Calculated properties

| compound | symmetry | functional | κph,a (300 K, r2SCAN BTE) [W/(m K)] | phonon thermal conductivity along b at 300 K from r²SCAN Boltzmann transport calculations [W/(m K)] | κL along c at 300 K (r2SCAN-BTE) [W/(m K)] | phonon MFP at 50% of cumulative κL at 300 K from the Boltzmann transport equation with r2SCAN [nm] | directionally averaged lattice thermal conductivity κl at 300 K for a monoisotopic composition (Peierls–Boltzmann equation, r2SCAN) [W/(m K)] | four-phonon scattering rate of heat-carrying phonons normalized to their total rate at 300 K (Boltzmann equation, r2SCAN functional) [%] |
|---|---|---|---|---|---|---|---|---|
| Sr3Ga3N5 | P-1 | r2SCAN | 3.84 | 3.48 | 4.00 | 77.3 | 3.69 | 7.3 |